Calculated properties

tetragonal In5CuS4Se4 (P-42m), V_In⁰ center (next to 4 Se), 28-atom cell, from the pure elements | PET-OMat-S (machine-learned potential) | formation enthalpy 3.01 eV
orthorhombic GaFe5 (Cmmm), (100) face, 3.9 Å film | DFT (PBEsol) | γ_surf 2.50 J/m^2
trigonal AgRh2Sr6 (P-31m), (11-20) face, 7.4 Å film | DFT (PBEsol) (remark: doubtful) | density of states N(E) averaged over approximately E_F ± 0.2 eV 0.644 states/eV per atom
monoclinic titanium dichloride (C2/m), isolated sheet, 2 layers | DFT (LDA) | calculated minimum direct band gap 0.324 eV
cubic SnFeMn2 (F-43m) | r2SCAN+rVV10 | density of states N(E) averaged over approximately E_F ± 0.2 eV 1.039 states/eV per atom | Fermi velocity averaged over the Fermi surface 2.687 10⁵ m/s | spin polarisation near the Fermi level -59.76 % | largest on-site spin moment 3.623 μ_B
monoclinic Ge5Si2 (Cm) | GFN1-xTB (tight binding) | calculated widest gap in the density of states around E_F 0.243 eV | calculated electronic gap between occupied and empty levels 0.243 eV
rhombohedral AuNiPd2 (R-3m), (10-10) face, 5.6 Å film | DFT (r2SCAN) | magnetization M 0.40 Bohr magnetons per atom
orthorhombic SnGaAuZr (Pmmm), Zn_Ga center, 1 in 8 | r2SCAN+D3(BJ) | density of states N(E) averaged over approximately E_F ± 0.4 eV 0.384 states/eV per atom